Within r²SCAN, a (001)-oriented PrRh2Si2 surface (space group I4/mmm) (another cut) is found to have a surface energy per unit area of 1.5 J m⁻².

Within r²SCAN, a (112)-oriented beryllium hydride surface (space group I-42d) is found to have a surface energy per unit area of 0.4 J m⁻².

a (100)-oriented rock-salt cesium chloride surface was studied in r2SCAN+rVV10, where its surface energy per unit area equals 0.2 J m⁻².

Within r²SCAN, a (111)-oriented Sc2NiAs surface (space group Amm2) (no spin) is found to have a surface energy per unit area of 1.2 J m⁻².

The (001) surface of TaNiAs2 (space group Pnma) (no spin) was studied in r²SCAN, where its surface energy per unit area equals 0.8 J m⁻².

The (221) surface of WNiIr2 (space group Cmcm) (no spin) was studied in PBEsol, where its surface energy per unit area equals 3.0 J m⁻².

Within r²SCAN, a (010)-oriented holmium tantalate surface (space group P2/c) is found to have a surface energy per unit area of 0.8 J m⁻².

a (111)-oriented ThRu3C surface (space group Pm-3m) was studied in r²SCAN, where its surface energy per unit area equals 2.1 J m⁻².

a (211)-oriented TiAu2Cd surface (space group Fm-3m) was studied in PBEsol, where its surface energy per unit area equals 1.4 J m⁻².

Within r²SCAN, a (010)-oriented γ-magnesium hydride surface is found to have a surface energy per unit area of 0.6 J m⁻².

a (110)-oriented zinc-blende ZnSe surface was studied in r²SCAN, where its surface energy per unit area equals 0.4 J m⁻². As measured, the (110) surface of ZnSe (F-43m) has a surface energy of 0.6 J/m² ((110) face, fracture energy, fracture experiments).

a (101)-oriented weberite-type La3TaO7 surface was studied in r²SCAN, where its surface energy per unit area equals 0.9 J m⁻².